DFT results

* Bi2SeS2, free-standing 2D crystal: PBE+D3 ionization energy 5.11 eV
* CaZnCl4, sheet: r2SCAN+D3(BJ) ionization energy 8.33 eV
* PbCl2, sheet: optB88-vdW ionization energy 7.69 eV
* BiSbS3, free-standing 2D crystal: LDA (remark: doubtful) ionization energy 6.25 eV
* GaSbSeTe2, free-standing 2D crystal, on the lattice of InSbSeTe2: PBEsol (remark: doubtful) ionization energy 4.92 eV
* SnPbO2, free-standing 2D crystal, -0.75% uniaxial strain along a shortest lattice vector: LDA (remark: doubtful) ionization energy 5.74 eV
* ordered AlTe0.5Se0.5, free-standing 2D crystal: HSE06@PBE (remark: doubtful) ionization energy 5.55 eV
* Bi3SbSe2Te4, free-standing 2D crystal: PBE+rVV10L (remark: doubtful) ionization energy 5.67 eV
* ZrSSe, free-standing 2D crystal: PBE (remark: doubtful) ionization energy 5.83 eV
* SnSSe, free-standing 2D crystal, -1.2% uniaxial strain along a shortest lattice vector: optB88-vdW (remark: doubtful) ionization energy 6.81 eV
* ordered In0.75Ga0.25Te, free-standing 2D crystal, -3% biaxial strain in its plane: PBE+D3(BJ) (remark: doubtful) ionization energy 5.29 eV
* ordered Sn0.5Si0.25Ge0.25Se2, free-standing 2D crystal, +2.4% biaxial strain in its plane: PBE ionization energy 5.96 eV
* ordered PtS0.5Se1.5, free-standing 2D crystal, +4.8% biaxial strain in its plane: PBE (remark: doubtful) ionization energy 5.87 eV
* SnS2, sheet: PBE ionization energy 7.13 eV
* W3Se5S, free-standing 2D crystal, +1% biaxial strain in its plane: rSCAN (remark: doubtful) ionization energy 5.36 eV
* ordered TiS1.5Se0.5, free-standing 2D crystal: PBEsol ionization energy 6.22 eV
* ordered Hf0.5Zr0.5S2, free-standing 2D crystal, +1.5% biaxial strain in its plane: PW91 ionization energy 6.59 eV
* W3S5Se, free-standing 2D crystal, +2.25% uniaxial strain along a shortest lattice vector: PBE (remark: doubtful) ionization energy 5.41 eV
* GeBi2Te4, free-standing 2D crystal, +2% uniaxial strain along a shortest lattice vector, other dimensions held: PBEsol ionization energy 5.20 eV
* gallium telluride (GaTe), free-standing 2D crystal: PBE ionization energy 5.30 eV
* yttrium oxychloride (YOCl), free-standing 2D crystal: PBE ionization energy 7.59 eV
* BiSbSe2Te, sheet: RPBE ionization energy 5.26 eV
* CdTeMoO6, sheet, +3% uniaxial strain in its plane, at right angles to a shortest lattice vector: r2SCAN+rVV10 ionization energy 8.32 eV
* HgBiSe2S, sheet: PBE ionization energy 5.18 eV
* HfTeS2, sheet: r2SCAN ionization energy 4.94 eV
* germanium monosulfide (GeS), free-standing 2D crystal, -0.75% uniaxial strain along a shortest lattice vector: revPBE+SOC ionization energy 5.05 eV
* B2PN, free-standing 2D crystal, -1.5% biaxial strain in its plane: HSE03 ionization energy 5.13 eV
* ordered Hf0.5Zr0.5Se2, free-standing 2D crystal, +1% biaxial strain in its plane: PBE ionization energy 5.68 eV
* V2Sn3O8, free-standing 2D crystal, +2.4% biaxial strain in its plane: PBEsol ionization energy 5.70 eV
* Ga5AlSe6, free-standing 2D crystal, +0.75% biaxial strain in its plane: r2SCAN (remark: doubtful) ionization energy 6.00 eV
* SnTiF8, free-standing 2D crystal, -1% biaxial strain in its plane: LAK ionization energy 11.28 eV
* BiSb3Se4Te2, free-standing 2D crystal: PBEsol ionization energy 5.55 eV